Crystal, Symmetry, Case, Method, Result
CuGa5O8, F-43m, -, Boltzmann equation in r2SCAN+U, "relative contribution of phonon coherences to the lattice thermal conductivity at room temperature (BTE, r2SCAN+U) 7.00 %; average frequency-normalised phonon broadening at room temperature at the r2SCAN+U level 2.2 %"
NaS2, I-42d, -, HSE, calculated min. direct gap 3.17 eV
Tm2Ta3Ge4, P21/c, -, r²SCAN, K_0 150 GPa
ScInTe3, Cmc21, -, HSE, valence-band DOS effective mass m_d* from HSE06 0.36 m_0; N_v*K* for holes (HSE06) 0.9; hole mass m_h along the lowest-mass direction with the HSE06 hybrid functional 0.29 m_0; maximum effective mass of holes over all directions with the HSE06 hybrid functional 0.64 m_0; minimum vertical separation between the two highest valence bands near the VBM (HSE06) 0.11 eV; assured hole Fermi surface complexity factor (HSE06) 0.9
CdAl4Sb4S, R3m, -, r2SCAN's bands fitted to HSE06's (with spin-orbit coupling), E_g used (HSE06+SOC) 1.14 eV
La8Ge5Se, I-4, -, r²SCAN, "300 K resistivity of 8-nm-wide square nanowires from r2SCAN, corrected for spin-orbit interaction where applicable 338.9 uOhm cm; τ_Drude(300 K) 5.23 fs; phonon-limited resistivity at 77 K from the Ziman formula (r2SCAN, including any spin-orbit correction) 63.19 uOhm cm; r2SCAN plasma frequency 1.75 eV; (1/ρ)(dρ/dT) of the phonon-limited resistivity at room temperature in r2SCAN with any SOC correction 0.344 % per K; resistivity anisotropy ρ_max/ρ_min (r2SCAN, with any spin-orbit correction) 1.01"
Sr2Rh12Sn7, P-6, "wavelength: 633, thickness: 10", GGA-PBEsol, ⟨σ_abs⟩/V over the 400–700 nm band for a small sphere in H₂O 19.8 μm² per μm³; ⟨σ_abs⟩/V over the 700–1350 nm band for a small sphere in H₂O 4.7 μm² per μm³; mean imaginary relative permittivity ε″ due to interband transitions in the 800–2500 nm range 48.9
CaNiSi2, Cmcm, spin-orbit: if heavy, r²SCAN, "300 K resistivity of 8-nm-wide square nanowires from r2SCAN, corrected for spin-orbit interaction where applicable 25.7 uOhm cm"
In4Se3, Pnnm, "temperature: 600, carriers: electrons, doping: 19", phonons at Γ and the response to a field (r2SCAN+rVV10), AMSET input static dielectric constant ε_0 27.3; effective polar phonon energy 15 meV
ordered Sc0.5Al0.5N, Pmc21, -, HSE, "HSE06 lattice thermal conductivity in the a direction at room temperature from the phonon BTE 61.41 W/(m K); κ_L along b at room temperature (BTE, HSE06) 40.23 W/(m K); lattice thermal conductivity along the c axis at room temperature (BTE, HSE06) 58.83 W/(m K); phonon MFP at 50% of cumulative κ_L at room temperature from the HSE06 Boltzmann transport equation 79.5 nm; average isotopically pure lattice thermal conductivity at room temperature (BTE, HSE06) 53.53 W/(m K); fractional four-phonon scattering rate Γ_4/Γ_tot of heat-carrying phonons at room temperature from the HSE06 Boltzmann transport equation (BTE) 3.0 %"
TlLaF4, P4/mmm, -, HSE, net magnetization 0.00 μ_B/atom
Cu2ZnSnTe3Se, P1, -, r²SCAN, ΔE_f -0.32 eV/atom